First-principles data

At the transition-state theory on optB88-vdW//r2SCAN+rVV10 level, (cyclopentadienyl)tris(dimethylamido)hafnium adsorbed on a full inhibitor layer of (dimethylamino)trimethylsilane (bound by SiMe3(NMe2) + H* → SiC3H9* + C2H7N; 2.8 per nm²) on a-SiO2 slab with 4.1 surface OH per nm² (lateral cell area: 1.45 nm²) (remark: not checked against measurements; one patch of a glass that a learned potential made; the slab has a lower form; with estimated vibrations) shows a 150 °C rate constant for desorption as the intact molecule, as log10(k/s⁻¹) of 9.4, a 250 °C rate constant for desorption as the intact molecule, as log10(k/s⁻¹) of 11.3 and a 350 °C rate constant for desorption as the intact molecule, as log10(k/s⁻¹) of 12.5.